Calculated properties

GaAl2P2Sb (P3m1) / DFT (PBEsol) (remark: without LO-TO splitting) / highest-frequency Γ mode without LO–TO splitting 434 1/cm